Computed values

Calculations on the reaction Hf(NEtMe)4 → Hf(NEtMe)3* + NEtMe* (Hf(NEtMe)4 = tetrakis(ethylmethylamido)hafnium) at a full inhibitor layer of acetylacetone (enol) (bound by Hacac → C5H7O2* + ½ H2; 2.7 per nm²), less one molecule per cell, on bare copper(111) (A = 1.48 nm² per cell) with r2SCAN+rVV10 (remark: an unconfirmed saddle; the inhibitors move aside, over an unknown barrier) yield a QTAIM charge of the reacting Cu atom at the transition state of 0.18 e, a QTAIM charge of the reacting Hf atom at the transition state of 2.27 e and a QTAIM charge of the reacting N atom at the transition state of -1.14 e.